Calculated properties

bare ruthenium(0001), reaction HfCp(NMe2)3 → C11H22HfN3* + H* (by C-H scission; HfCp(NMe2)3 = (cyclopentadienyl)tris(dimethylamido)hafnium) at a full inhibitor layer of methanesulfonic acid (bound by MeSO3H → CH3SO3* + ½ H2; 5.7 per nm²), less one molecule per cell,, surface cell area 1.57 nm², p = 10 Pa by transition-state theory on optB88-vdW//r2SCAN+rVV10 (remark: not checked against measurements; the inhibitors move aside, over an unknown barrier; with estimated vibrations) => Arrhenius activation energy of the reaction from the adsorbed state (250 °C) 0.82 eV, log10 of the rate constant of the reaction from the adsorbed state in s⁻¹ (250 °C) 0.4, log10 of the reaction probability per collision (250 °C) -11.4
amorphous HfO2 with 6.7 OH per nm², reaction O-H* + Ru(dmpd)2 → O-Ru(dmpd)* + Hdmpd (Ru(dmpd)2 = bis(2,4-dimethylpentadienyl)ruthenium), 1.19 nm² cell, gas at 10 Pa by transition-state theory on ωB97M-V//r2SCAN+rVV10 (remark: r2SCAN+rVV10 missed its lab check on sticking probabilities; an approximate top, which may be no true saddle; one patch of a glass that a learned potential made; the saddle may be that of another motion) => Arrhenius activation energy of the reaction from the adsorbed state (250 °C) 1.64 eV, log10 of the rate constant of the reaction from the adsorbed state in s⁻¹ (250 °C) -3.3, log10 of the reverse rate constant in s⁻¹ (250 °C) 10.0, log10 of the reaction probability per collision (250 °C) -6.5